Computed values

CH3I(ads) → CH3(ads) + I(ads) on Ni-terminated δ-Ni2Si(100) (axes b < a < c) by harmonic transition-state theory on RPBE//rev-vdW-DF2 -> log10 of the forward rate constant in s⁻¹ at 200 °C 7.2, log10 of the forward rate constant in s⁻¹ at 300 °C 8.1, log10 of the forward rate constant in s⁻¹ at 400 °C 8.8, log10 of the site-normalized backward rate constant in s⁻¹ at unit coverages, 300 °C -0.7, log10 of the reactive sticking probability at 300 °C -4.1
Si-I, Cu_i defect, +1 charge state, excluding phonon scattering by free carriers by PBEsol (partly with r2SCAN force constants) + T-matrix and Boltzmann transport (remark: the same calculation in r2SCAN missed its lab check on dopants that give free carriers) -> 300 K lattice thermal conductivity at a defect density of 1E17 cm-3 130 W/(m K), lattice thermal conductivity at 300 K for a defect concentration of 1 × 10¹⁸ cm⁻³ 125 W/(m K), phonon contribution to the thermal conductivity at 300 K with 1 × 10¹⁹ defects per cm³ 108 W/(m K), phonon thermal conductivity at 300 K and a defect density of 1 × 10²⁰ cm⁻³ 66.1 W/(m K), lattice thermal conductivity at 300 K for a defect concentration of 1 × 10²¹ cm⁻³ 25.5 W/(m K)
one H2O molecule on free-standing graphene with a divacancy whose 4 rim atoms are replaced by O by transition-state theory on rev-vdW-DF2 on r2SCAN+rVV10 geometries (remark: not checked against measurements; rough, by a factor of ten or more; no tunnelling) -> log10(rate/s⁻¹) for single-pore barrier crossing from the gas (p = 1 bar, T = 25 °C) -64.7, log10(rate/s⁻¹) for single-pore barrier crossing from the gas (p = 1 bar, T = 400 °C) -25.9
homogeneous gas-phase protolytic reaction between GeH4 and CH3OH producing GeH3OCH3 and H2 by ωB97M-V//ωB97X-D3(BJ) -> ratio of the Eckart tunneling-corrected to the uncorrected rate constant for the highest TS at 100 °C 4, ratio of the Eckart tunneling-corrected to the uncorrected rate constant for the highest TS at 200 °C 2.2, ratio of the Eckart tunneling-corrected to the uncorrected rate constant for the highest TS at 300 °C 1.7, ratio of the Eckart tunneling-corrected to the uncorrected rate constant for the highest TS at 400 °C 1.4
SrNi2As2 (#139), after r2SCAN structural relaxation by HSE06 + Boltzmann transport with a constant mean free path (remark: not checked against measurements) -> [ρ(B) − ρ(0)]/ρ(0) (orbital, B ⊥ J, mean of three axes, Bλ = 100 T nm) 1.1 %, [ρ(B) − ρ(0)]/ρ(0) (orbital, B ⊥ J, mean of three axes, Bλ = 1000 T nm) 31 %, orbital Δρ_∥/ρ_0 averaged over three axes at Bℓ = 100 T·nm 0.45 %, orbital Δρ_∥/ρ_0 averaged over three axes at Bℓ = 1000 T·nm 11 %
amorphous In-Ga-Zn oxide (In:Ga:Zn = 3:1:2), H atom (neighbours Zn at 1.72 Å (which has 4 O), Zn at 1.89 Å (5 O); nearest O at 2.04 and 2.38 Å) with the most spin in its sphere at interstitial H (charge 0; as H on metal; nearest metals Zn at 1.7 Å, Zn at 1.9 Å, Zn at 2.7 Å, In at 3.0 Å and Zn at 3.1 Å) by HSE06 on r2SCAN geometries (remark: a learned potential made the glass; the structure isn't a minimum in HSE06; this form is never the stable one in HSE06) -> s-orbital spin population in the atom's PAW sphere 0.240 electrons
bare Rh(111), ordered monolayer of the thiol C8H18S (R-SH → RS* + ½ H2, R = octyl), 4.6 molecules per nm², 2 per cell by BEEF-vdW on rev-vdW-DF2 geometries (remark: not checked against measurements) -> average reaction energy per adsorbate (uncoated surface and gas as reference, negative = favourable) -1.96 eV, substrate work function before coating 5.36 eV
clean Mo(110) surface, reaction [C4H10N]* + MoCl5 → Cl* + [C4H10N]MoCl4* at a full inhibitor layer of butylamine (bound by BuNH2 → C4H10N* + ½ H2; 5.9 per nm²), less one molecule per cell,, surface cell area 1.54 nm², p = 10 Pa by transition-state theory on r2SCAN+rVV10 (remark: not checked against measurements; from a constrained structure, not a true saddle; the top may be a constrained point on the way into the layer; with estimated vibrations) -> decadic logarithm of the reverse reaction rate constant, k in s⁻¹, at 400 °C -8.3, log10 of the reactive sticking probability at 400 °C 0.0
Ni(acac)2 adsorbed on Ni/Si-terminated NiSi(111) precovered with 2.6 Si per nm², 1.54 nm² cell, acac: acetylacetonate by RPBE//rev-vdW-DF2 (remark: the same calculation in rev-vdW-DF2 missed its lab check on clean surfaces) -> adsorption energy E_ads (negative = bound) 0.61 eV
polar orthorhombic (Pca21) HfO2 with Ca on 6.25% of the cation sites and compensating vacancies on 3.12% of the O sites, (111) film, -2% epitaxial strain, one Hf30Ca2O62 SQS supercell by r2SCAN+rVV10 -> Bader charge of Ca (average) 1.58 e, Bader charge of Hf (average) 2.72 e, Bader charge of O (average) -1.37 e
O-vacancy defect in amorphous InGaZnO4, 168-atom model no. 1 by HSE06 (relaxed in HSE06) (remark: a learned potential made the glass; not checked against measurements; the highest saddle's energy is only estimated) -> long-range migration enthalpy E_m from the ground-state site, q = +2 1.56 eV
amorphous 5:1:3 indium-gallium-zinc oxide, In atom (bonded to 6 O; to 5 O without the defect; 2.71 Å from the defect) at an O vacancy holding two H (charge +2; as one H on metal and a hydroxyl; the missing O was bonded to 3 In and 1 Zn; nearest metals In at 2.0 Å, In at 2.5 Å, In at 2.6 Å, Zn at 2.6 Å and In at 3.6 Å) by HSE06 on r2SCAN geometries (remark: such values missed their lab check, which had only other elements; a learned potential made the glass) -> ¹¹⁵In NQCC (C_Q) 82 MHz